Q: What does r2SCAN0+SOC give for AsKO₅Zr in C2/c?
A: The computed minimum direct energy gap is 6.207 eV.

Q: What does DFT (LDA) give for PbSSe₃Zn₃ in Cm?
A: The computed energy band gap is 0.68 eV.